Calculated properties

crystal; space group; system; theory; remark; result
wurtzite ZnO; P63mc; Sn on Zn's site next to interstitial H, net spin 0 μB at charge +3 and 1 μB at charge +2, in a metastable form at charge +3; HISS + one-dimensional multiphonon theory with HSE06 coupling; "one charge is never the lowest (negative U); the pair isn't bound at some charges; one vibration describes it poorly; from an extrapolated curve; near or past the s-wave limit, so it only shows fast capture; such values missed their lab check badly, and real capture can be far faster"; direct MPE electron capture cross section at 300 K (initial charge +3) 1.2e-11 cm²
an O vacancy with added H near the interface of amorphous HfO2 on amorphous Al2O3; -; 0.1 Å into the amorphous Al2O3 from interface 1; TASK; "one site in one model; one charge is only metastable; the glass itself may hold the carrier; the passivant doesn't stay bonded at the defect; the defect moves or rebonds away from this site; its depth differs with its charge; the same calculation in HSE06 missed its lab check"; (+4/+3) charge transition level above the VBM of amorphous HfO₂ -0.68 eV
thermal ALD of RhAl on Al/Rh-terminated RhAl(110) from Rh(Me-amd)(CO)2, then Al(N(CH3)2)3, then H2; -; doses: 10 Pa for 2 s then 100 Pa for 10 s then 100 Pa for 10 s, with 5 s purges, Me-amd: N,N'-dimethylacetamidinate; a mean-field microkinetic model on rev-vdW-DF2 (worse than guessing on published processes); "this model missed its lab check; growth from the precursor alone may be false; the precursor already loosens a ligand as it lands; the model has no sink for the precursor's carbon, so any that stays limits growth; by-products leave only because the model's crowding weakens their binding; unlimited, CVD-like growth from an endless supply of gas, off the film's composition, with solid C favoured"; net Al deposition per ALD cycle at 100 °C 0.015 atoms/nm²
amorphous gallium zinc oxide with an atomic Ga:Zn ratio of 2:1; -; "O atom (neighbours Ga at 1.87 Å (which has 4 O), Ga at 1.94 Å (4 O), Zn at 2.06 Å (3 O), Zn at 2.07 Å (5 O); 3.0 Å from the defect) at an O vacancy (charge 0; the missing O was bonded to 2 Ga and 1 Zn; nearest metals Zn at 1.3 Å, Ga at 1.6 Å, Ga at 2.8 Å, Ga at 3.2 Å and Ga at 3.5 Å)"; DFT (r2SCAN); "such values missed their lab check; a learned potential made the glass; includes a lasting rearrangement of the glass"; "¹⁷O quadrupole coupling constant (C_Q) -2.98 MHz; quadrupole asymmetry parameter η 0.36"
interstitial O near the interface of Hf0.5Zr0.5O2/SiO2 on Si(001); -; 0.1 Å into the Si from interface 4, the lower (001) face of Si against SiO2, bonded to 2 Si at charge 0, bonded to 2 Si at charge -2; hybrid DFT (HSE06); "one site in one model; shallow levels aren't counted; the defect moves or rebonds away from this site"; q for all EF within the Si band gap 0.00 e
adsorbate-free α-Al₂O₃(1-102); -; "etch step *Al + *OH + HCl(g) → *Al-Cl + H2O(g) (HCl turning OH into H2O; once the site has reacted with 1 HCl), 1.22 nm² slab model"; HSE06-D3(BJ)//r2SCAN+rVV10; "not checked against measurements; a higher saddle may lie on the way; the saddle covers only a later part of the step; the saddle covers only part of the step"; reverse activation energy relative to the adsorbed products 0.52 eV
amorphous gallium zinc oxide with an atomic Ga:Zn ratio of 5:1; -; "O atom (bonded to 2 Ga and 1 Zn; 3.32 Å from the defect) at an O vacancy (charge +2; the missing O was bonded to 3 Ga; nearest metals Ga at 1.8 Å, Ga at 2.4 Å, Ga at 2.6 Å, Ga at 2.9 Å and Ga at 3.3 Å)"; HSE06 on r2SCAN geometries; "such values missed their lab check; a learned potential made the glass; includes a lasting rearrangement of the glass"; ¹⁷O quadrupole coupling constant (C_Q) 4.65 MHz
amorphous multicomponent oxide with In, Ga and Zn cations in a mole ratio of 1:2:1; -; "O atom (bonded to 1 In, 1 Ga and 1 Zn; 3.55 Å from the defect) at an O vacancy (charge +2; the missing O was bonded to 1 In, 1 Ga and 2 Zn; nearest metals Ga at 2.5 Å, In at 2.6 Å, Zn at 2.6 Å, Zn at 3.4 Å and Ga at 3.5 Å)"; HSE06 on r2SCAN geometries; "such values missed their lab check; a learned potential made the glass"; ¹⁷O quadrupole coupling constant (C_Q) 5.50 MHz